Computed values

Task: estimate the HISS result for a Si vacancy containing 4 H atoms close to the interface between Si4O5N2 and the underlying Si(001) (1.0 Å deep in Si, measured from interface 1) (remark: one site in one model; the defect moves or rebonds away from this site; not checked against measurements).
Answer: binding energy (positive if bound) relative to 4 free H atoms (charge +1 before and after) 10.77 eV